Calculated properties

MS1 gives a (001) slab of Ru1 V2 (#63) (film thickness 10.5 Å) a calculated band gap of 0.00 eV.

HSEsol predicts that AgSO₄ (silver(II) sulfate) (#82) has a calculated band gap of 0.00 eV.

HSE06 predicts that a (110) slab of Ga1 Ti3 Zn2 (#123) (film thickness 4.0 Å) has a calculated band gap of 0.00 eV.

PBEsol gives a (100) slab of Ba2 Se1 Te1 (#59) (film thickness 11.9 Å) a calculated band gap of 1.31 eV.